DFT results

ordered BCl₀.₅Br₂.₅ (Pm)
functional: r2SCAN+D3(BJ)
formation enthalpy: -0.84 eV atom⁻¹

FePt₂Pd₆ (C2/m)
functional: HSE06
remark: doubtful: it includes the strain energy of another functional's geometry
formation enthalpy: -0.22 eV atom⁻¹

Ti₂SnS₃Se₃ (P3m1)
functional: r2SCAN+rVV10
formation enthalpy: -1.10 eV atom⁻¹

KNa2Ag3O6 (C2/m)
functional: GGA-PBEsol
formation enthalpy: -0.71 eV atom⁻¹

VCrGaC (P3̄m1)
functional: r²SCAN
formation enthalpy: -0.33 eV atom⁻¹

KB2AsO6 (R-3)
functional: SevenNet-0 (machine-learned potential)
formation enthalpy: -1.95 eV atom⁻¹

ordered Hf₀.₂₅Ti₀.₇₅Al₂ (Cm)
functional: PET-OMat-S (machine-learned potential)
formation enthalpy: -0.43 eV atom⁻¹

Ta2Mo5 (C2/m)
functional: PET-OMAD-S (machine-learned potential)
formation enthalpy: -0.13 eV atom⁻¹

V3S3Se2Te (P3m1)
functional: HSE06+D3(BJ)
remark: doubtful: it includes the strain energy of another functional's geometry
formation enthalpy: -0.89 eV atom⁻¹

Ag₅SbTe₄ (C2/m)
functional: vdW-DF-C09
remark: doubtful: it includes the strain energy of another functional's geometry
formation enthalpy: 0.13 eV atom⁻¹

NbIr₂Co (P4/mmm)
functional: GGA-PBEsol
formation enthalpy: -0.48 eV atom⁻¹

Y₃AsS (P2₁/m)
functional: r²SCAN
formation enthalpy: -1.59 eV atom⁻¹